{"compound": "TaN", "space_group": "P-6m2", "system": "WC-type structure, in tension along [2-1-10], other stresses relaxed", "method": "r2SCAN meta-GGA", "distance between the Ta-N neighbours that the load stretches most (at 27.5% tensile strain) [Å]": 2.445}